Calculated properties

## Au2 Pd1 in I4/mmm
PBEsol results
remark: doubtful
density of states within about 0.2 eV of the Fermi energy: 0.380 states/eV per atom

## MnP-type NiSi in Pnma, (100) surface, 10.3 Å film
PBE results
density of states within about 0.2 eV of the Fermi energy: 0.417 states/eV per atom

## Hf1 Mo1 P2(010) in Imm2, 8.6 Å thin film
PBEsol results
density of states within about 0.2 eV of the Fermi energy: 0.555 states/eV per atom

## Ag2 Sc1(001) in I4/mmm, 4.5 Å thin film
PBEsol results
density of states within about 0.2 eV of the Fermi energy: 0.820 states/eV per atom

## Au1 Cu1 Pt1 Ru1 in Pmm2
r2SCAN results
density of states within about 0.2 eV of the Fermi energy: 0.831 states/eV per atom
⟨v_F⟩: 3.436 10⁵ m/s
spin polarization around the Fermi energy: 3.81 %
largest local magnetic moment (spin contribution): 1.183 μ_B

## dhcp silver(0001), 7.1 Å thin film
MS2 results
density of states within about 0.2 eV of the Fermi energy: 0.302 states/eV per atom

## ordered Ta0.6Nb0.4 in C2/m
PBEsol results
density of states within about 0.2 eV of the Fermi energy: 1.301 states/eV per atom

## LiMoC2 in R-3m, (11-20) surface, 9.2 Å film
r2SCAN+rVV10 results
density of states within about 0.2 eV of the Fermi energy: 0.378 states/eV per atom

## Al1 Cu1(11-20) in P-6m2, 11.0 Å thin film
r2SCAN results
density of states within about 0.2 eV of the Fermi energy: 0.257 states/eV per atom

## Cu1 O2 Sn1 in P4mm, isolated sheet, thickness 1 layer
r2SCAN+D3(BJ) results
remark: doubtful
density of states within about 0.2 eV of the Fermi energy: 0.213 states/eV per atom

## C3 Hf2 N1 Zr2(11-20) in R-3m, 8.2 Å thin film
LDA results
density of states within about 0.2 eV of the Fermi energy: 0.281 states/eV per atom

## C2 Ge1 Si2 Sn1(100) in I-4m2, 6.9 Å thin film
r2SCAN results
density of states within about 0.2 eV of the Fermi energy: 0.215 states/eV per atom